Simulation summary

When gaseous CF3CF=CH2 (name: 2,3,3,3-tetrafluoropropene) is calculated with binary-encounter-Bethe (BEB) theory on Hartree-Fock orbitals with an ωB97M-V threshold (remark: not checked against measurements), the electron energy at the peak of the ionisation cross section is 111 eV.

When gaseous hfac (name: the neutral radical of the hexafluoroacetylacetonato ligand) is calculated with binary-encounter-Bethe (BEB) theory on Hartree-Fock orbitals with an ωB97M-V threshold (remark: not checked against measurements), the electron energy at the peak of the ionisation cross section is 116 eV.

When gaseous HiPr-fmd (name: N,N'-diisopropylformamidine) is calculated with binary-encounter-Bethe (BEB) theory on Hartree-Fock orbitals with an ωB97M-V threshold (remark: not checked against measurements), the electron energy at the peak of the ionisation cross section is 77 eV.

We ran binary-encounter-Bethe (BEB) theory on Hartree-Fock orbitals with an ωB97M-V threshold on gaseous CF3CHO (name: trifluoroacetaldehyde) (remark: not checked against measurements) and found that its electron energy at the peak of the ionisation cross section is 116 eV.

We ran binary-encounter-Bethe (BEB) theory on Hartree-Fock orbitals with an ωB97M-V threshold on gaseous CF3CH2OCF2CHF2 (name: 1,1,2,2-tetrafluoroethyl 2,2,2-trifluoroethyl ether) (remark: not checked against measurements) and found that its electron energy at the peak of the ionisation cross section is 120 eV.

When gaseous H2NCH2CH2NH2 (name: ethylenediamine) is calculated with binary-encounter-Bethe (BEB) theory on Hartree-Fock orbitals with an ωB97M-V threshold (remark: not checked against measurements), the electron energy at the peak of the ionisation cross section is 78 eV.

When gaseous 1,4-C6H4F2 (name: 1,4-difluorobenzene) is calculated with binary-encounter-Bethe (BEB) theory on Hartree-Fock orbitals with an ωB97M-V threshold (remark: not checked against measurements), the electron energy at the peak of the ionisation cross section is 88 eV.

When gaseous PhNO2 (name: nitrobenzene) is calculated with binary-encounter-Bethe (BEB) theory on Hartree-Fock orbitals with an ωB97M-V threshold (remark: not checked against measurements), the electron energy at the peak of the ionisation cross section is 85 eV.